DFT results

With DFT (PBE), we obtain for Gd1 Ni1 Ru1 Si2 (space group I4̄m2) (uniaxially strained by +0.75% along [001]) a net magnetization of 1.42 μB/atom.

With rSCAN, we obtain for ordered MnSe₀.₅Te₀.₅ (space group P2/m) (uniaxially strained by -3% along [001]) a net magnetization of 0.00 μB/atom.

With DFT (LDA), we obtain for Mo1 Se3 Y1 (space group P3m1) a net magnetization of 0.03 μB/atom.

Calculations on LiVF3 (space group R-3) (+1% biaxial strain in the (0001) plane, other dimensions held) with DFT (PBEsol) yield a net magnetization of 0.00 μB/atom.

With DFT (PBE), we obtain for MnFeB8 (space group P2/m) (-3% uniaxial strain along [001]) a net magnetization of 0.04 μB/atom.

Calculations on Mo1 N4 V1 Zr2 (space group P4mm) (at the lattice parameters of HfZr₂VN₄) with DFT (LDA) yield a net magnetization of 0.12 μB/atom.

With DFT (PBEsol), we obtain for Ti2CrN3 (space group C2/c) a net magnetization of 0.27 μB/atom.

With r²SCAN+rVV10, we obtain for Ag1 Cs2 F6 Ti1 (space group Fm3̄m) (at the lattice parameters of Rb₂AgTiF₆) a net magnetization of 0.10 μB/atom.

Calculations on K1 Mo1 O8 V2 (space group C2/m) with PBE+U yield a net magnetization of 0.00 μB/atom.

With PBE+U, we obtain for F6 Fe1 V1 (space group P4₂/mcm) a net magnetization of 0.38 μB/atom.

Calculations on iron(III) oxychloride (space group P2/c) (uniaxially strained by -0.5% along [100]) with DFT (LDA) yield a net magnetization of 0.00 μB/atom.

Experiment gives Co1 Fe1 (Pm-3m) a saturation moment per atom of 2.5 μB (0 K). Calculations on Co1 Fe1 (space group Imma) with DFT (PBE) yield a net magnetization of 2.20 μB/atom.